{"formula": "mixed Cl/F-terminated Si(100)-(2×1), made from the one-Cl-per-dimer-atom surface by replacing 5.1 Cl per nm² with F", "case": "removal of one surface atom as SiF2(g), 1.18 nm² cell", "xc": "RPBE//r2SCAN+rVV10", "remark": "not checked against measurements; an upper bound", "E_removal (easiest site found, any ligands from the surface) [eV]": 3.75}
{"formula": "initially bare Si0.5Ge0.5(100), with buckled dimers (p(2×2)), after adsorbing 9.8 F per nm²", "case": "removal of one surface atom as SiF4(g), 1.23 nm² cell", "xc": "r2SCAN+rVV10", "remark": "not checked against measurements; a rebuilt layer, which a real surface needn't reach; an upper bound; one random arrangement of the alloy", "E_removal (easiest site found, any ligands from the surface) [eV]": 1.44}
{"formula": "initially bare Cu(111), after adsorbing 1.5 H per nm²", "case": "removal of one surface atom as Cu(g), 0.66 nm² cell", "xc": "rev-vdW-DF2//r2SCAN+rVV10", "remark": "not checked against measurements; an upper bound", "E_removal (easiest site found, any ligands from the surface) [eV]": 4.32}
{"formula": "monolayer MoS2 with 8.6 S per nm² replaced by F", "case": "removal of one surface atom as MoF6(g), 1.40 nm² cell", "xc": "HSE06//r2SCAN+rVV10", "remark": "not checked against measurements; a rebuilt layer, which a real surface needn't reach; an upper bound", "E_removal (easiest site found, any ligands from the surface) [eV]": 11.71}
{"formula": "clean Al(110) surface after uptake of 4.4 Br atoms/nm²", "case": "removal of one surface atom as AlBr(g), 0.90 nm² cell", "xc": "rev-vdW-DF2//r2SCAN+rVV10", "remark": "not checked against measurements; an upper bound", "E_removal (easiest site found, any ligands from the surface) [eV]": 2.07}
{"formula": "hydroxylated monoclinic HfO2(-111), with 2.3 terminal OH and 2.3 bridging OH per nm², after adsorbing 3.1 HCl per nm²", "case": "removal of one surface atom as HfCl4(g), 1.31 nm² cell", "xc": "r2SCAN+rVV10", "remark": "not checked against measurements; a rebuilt layer, which a real surface needn't reach; an upper bound", "E_removal (easiest site found, any ligands from the surface) [eV]": 9.19}
{"formula": "Al2O3 (amorphous, initially bare) after 2-for-1 substitution of Cl for O at 2.7 O sites per square nanometer", "case": "removal of one surface atom as AlCl3(g), 1.11 nm² cell", "xc": "HSE06//r2SCAN+rVV10", "remark": "not checked against measurements; a rebuilt layer, which a real surface needn't reach; an upper bound; one patch of a glass that a learned potential made", "E_removal (easiest site found, any ligands from the surface) [eV]": 3.75}